## NbTiBa$_2$O$_6$ in #123
SevenNet-l3i5 (machine-learned potential) results
remark: without LO-TO splitting
top optical phonon: 565 cm-1

## NbHfCSi in #164
PET-OMAD-S (machine-learned potential) results
energy of formation: -0.8 eV/atom

## CoTi$_4$S$_8$ in #12
PET-OMat-S (machine-learned potential) results
energy of formation: -1.2 eV/atom

## TaLuSe$_4$ in #13
PBEsol results
volume: 24 Å³/atom

## C$_{14}$H$_8$Fe$_2$N$_6$O$_4$S$_4$ in #2, at 4 GPa
DD-RSH-CAM results
theoretical band gap: 3.9 eV

## VNi2Ge in I4/mmm
LDA (VWN) results
net moment: 0.1 μB/atom

## Ni$_6$MgAs$_4$ in #187
PET-OMat-S (machine-learned potential) results
energy of formation: -0.3 eV/atom

## CoCuInSb in P2/m, +0.8% uniaxial strain along [010]
r2SCAN results
lattice constant a: 5.025 Å
lattice constant b: 3.998 Å
lattice constant c: 7.026 Å
density: 8.452 g/cm³
mean distance to the nearest neighbour: 2.553 Å
shortest distance from Cu to its first shell of neighbours: 2.512 Å